Cd6ZnS2Se5 (R3m), under biaxial strain of -1.2% in the (0001) plane by DFT-r2SCAN -> electron effective mass 0.11 m₀
SrSiO3 (Pm-3m) by GAM -> electron effective mass 0.29 m₀
SiO2 (silicon dioxide) (Cc), under biaxial strain of -0.75% in the (001) plane by SCAN+rVV10 -> electron effective mass 0.56 m₀; vs measured: SiO2 (amorphous): electron mass = 0.5 m_e (film, tunnelling effective mass, thermally grown thin oxide, Fowler-Nordheim tunnelling)
MgCd4Zn2Te7 (Imm2), -2% uniaxial strain parallel to [100] by DFT-PBEsol -> electron effective mass 0.08 m₀
C4H6 (C2/m) by HSE06+D3(BJ) -> electron effective mass 0.66 m₀
Ga3VO7 (R3m) by DFT-PBEsol (remark: doubtful) -> electron effective mass 4.90 m₀
CuAlTe2 (copper aluminum telluride) (I-42d), +0.8% uniaxial strain parallel to [100] by DFT-PBEsol -> electron effective mass 0.10 m₀
Ga6PAs5 (C2), +1% uniaxial strain parallel to [100] by DFT-r2SCAN -> electron effective mass 0.06 m₀
KVCl6 (F-43m) by DFT-PBEsol (remark: doubtful) -> electron effective mass 1.53 m₀
AgF2H (R-3m) by DFT-r2SCAN -> electron effective mass 0.56 m₀
Na3NbSe2Te2 (Fmm2) by DFT-HSE06 -> electron effective mass 0.96 m₀
YAP (yttrium orthoaluminate) by DFT-r2SCAN -> electron effective mass 1.82 m₀
C6Cl2N2S4 (P21/c) by HSE06+D3 -> electron effective mass 1.65 m₀
RbGaTe2 (Ama2) by TASK -> electron effective mass 1.11 m₀
C7H4Br2O (P21/m), +3% biaxial strain in the (010) plane by rVV10 -> electron effective mass 3.77 m₀
Cs2ScCl5 (P4/mmm) by DFT-PBEsol (remark: doubtful) -> electron effective mass 2.50 m₀